First-principles data

HSE06 on r2SCAN geometries predicts that an O atom (bonded to 2 In and 1 Ga; 2.59 Å from the defect) at an O vacancy (charge +2; the missing O was bonded to 1 In and 2 Ga; nearest metals In at 2.1 Å, Ga at 2.6 Å, Ga at 2.6 Å, In at 3.3 Å and Zn at 3.4 Å) in low-density a-InGaZnO$_{4}$ (ρ = 5.53 g/cm³) (remark: such values missed their lab check; a learned potential made the glass) has a quadrupole coupling C_Q of ¹⁷O of -3.38 MHz. r2SCAN+rVV10 gives the band of the Si-O stretch of OH bonded to Si (mixed with the bend of OH bonded to Si; motion of the slab's own bonds; 3 modes per cell) at the reacting site before the step Hf-O-H* + ZrCl4 → Hf-O-ZrCl3* + HCl (earlier: HfCl4 binds at O-H and loses Cl as HCl, then H2O replaces the grafted group's Cl with OH, releasing HCl (three times)) on α-cristobalite SiO2(101) with 4.9 single silanols per nm² (1.6 nm² cell) (remark: not checked against measurements) an infrared intensity (per cell, field normal to the surface) of 310 km/mol. r2SCAN gives B at the Σ7 (21-30)[0001] symmetric tilt grain boundary in hcp Ru (substituting for Ru 1.6 Å from the boundary plane, one solute atom per 0.61 nm²) (remark: this method missed its lab check) a segregation energy from an interstitial site in bulk Ru (negative if bound) of -0.62 eV. r2SCAN+rVV10 gives bare m-HfO$_{2}$(001) with adsorbed NH$_{3}$ (coverage 0.95 per nm², intact) (remark: the surface is metastable, as it has a lower form) a shortest bond from adsorbate N to surface Hf of 2.35 Å, a shortest hydrogen bond (N-H···O, from the adsorbate's H to the acceptor) of 2.12 Å and a largest change in N-H bond length on adsorption of 0.011 Å.